DFT results

Within rev-vdW-DF2, the point defect As_Te in hexagonal MoSeTe [P6̄m2, #187] (doped with 25% arsenic and biaxially strained by +1% in the (0001) plane) is found to have a mean distance from the doped site to its 3 nearest neighbours of 2.513 Å and a change in volume per atom of -3.265 %.